First-principles data

NbV7Te8 (P-3m1) / hybrid DFT (HSE06) / calculated bandgap: 0.88 eV
L12 trititanium aluminide / DFT (r2SCAN) / calculated bandgap: 0.00 eV; vs experiment: Ti3Al (P63/mmc): band gap = 0 eV (metallic, no gap)
copper monoxide (CuO) (No. 15) / r2SCANh / calculated bandgap: 2.40 eV
Mn₉Rh₉C₂ (No. 84) / DFT (r2SCAN) / calculated bandgap: 0.00 eV